titanite-type CaSi$_{2}$O$_{5}$ (No. 15) by vdW-DF-cx, Reuss's bound, as under hydrostatic pressure → bulk modulus 164 GPa; vs experimental value: bulk modulus 178.2 GPa (titanite A2/a, isothermal, A2/a phase stable above about 0.2 GPa, K' fixed at 4, high-pressure X-ray diffraction)